Computed values

MoMnNi2 (space group I4/mmm) / MACE-MPA-0 (machine-learned potential) / G$_{VRH}$ 91.49 GPa / E$_{VRH}$ 235.3 GPa / elastic stiffness constant C$_{11}$ 234.6 GPa / elastic stiffness constant C$_{12}$ 140.1 GPa / elastic stiffness constant C$_{13}$ 145.6 GPa / elastic stiffness constant C$_{33}$ 341.9 GPa